Calculated properties

At the RPBE level, a (001)-oriented surface of praseodymium rhodium phosphide PrRh2P2 (space group P4/nmm) (slab: large) shows a ΔE_H (RPBE) of -0.33 eV, a ΔE_N (RPBE) of 0.18 eV and a RPBE adsorption energy difference E_ads(H) − E_ads(N) of -0.511 eV.
At the HSE06 hybrid DFT level, La2ZnO4 (space group Pnma) shows a calculated band gap of 4.36 eV.